DFT results

[r2SCAN+D3(BJ)] ZnGaAsS in R3m, No. 160, (11-20) facet, 17.6 Å thick: CBM depth below vacuum = 3.59 eV
[MS1] hexagonal LaH3O3, (0001) facet, 9.5 Å thick: CBM depth below vacuum = 1.07 eV
[HSEsol] GeSbSe in C2/m, sheet, 2 layers: CBM depth below vacuum = 4.20 eV
[HISS] YSc2N3 in Pmmn, (100) surface, 4.9 Å film: CBM depth below vacuum = 2.59 eV
[rVV10] Sb3AsS6 in Pmc21, sheet, 1 layer (remark: doubtful): CBM depth below vacuum = 4.73 eV
[LDA] SrZn2As2, thin (100)-oriented layer, ≈8-Å-thick layer, indices in the ordered crystal's lattice basis: CBM depth below vacuum = 3.48 eV
[r²SCAN] HfZrSnS6, titanium incorporated on the tin sublattice in a sheet, on 1 of 4 sublattice sites: CBM depth below vacuum = 5.80 eV
[PBEsol] Ca2AlBiO6 in P2_1/c, No. 14, (010) facet, 8.4 Å thick: CBM depth below vacuum = 5.35 eV
[PBEsol] dilithium metasilicate (Li2SiO3) in Cmc2_1, No. 36, (110) facet, 14.0 Å thick: CBM depth below vacuum = 1.47 eV
[r²SCAN] Ca2ZnNAs in P2_1/m, No. 11, (100) facet, 12.7 Å thick: CBM depth below vacuum = 1.55 eV
[r2SCAN+D3(BJ)] AlPSiS in P3m1, No. 156, free-standing 2D crystal, 3 ML (remark: doubtful): CBM depth below vacuum = 6.12 eV
[TM] Cd2OTe in I-42d, No. 122, (110) facet, 6.1 Å thick: CBM depth below vacuum = 4.28 eV